Computed values

compound & method & remark & log10(kf/s⁻¹) at 200 °C & log10(kf/s⁻¹) at 300 °C & log10(kf/s⁻¹) at 400 °C & log10 kb (s⁻¹ per site, unit coverages) at 300 °C & log10 of the reactive sticking coefficient at 300 °C \\
\hline
transfer of one chlorine atom from adsorbed Al(N(CH3)2)Cl2 to the Al/Rh-terminated RhAl(110) surface leaving adsorbed Al(N(CH3)2)Cl & harmonic transition-state theory on r2SCAN+rVV10//rev-vdW-DF2 & the same calculation in rev-vdW-DF2 missed its lab check on barriers & 11.2 & 11.5 & 11.7 & 9.5 & 0.0 \\